DFT results

GFN1-xTB (tight binding) run on W3MoS4Se4 [P3m1], -1% biaxial strain in the (0001) plane finished: computed band gap = 1.0 eV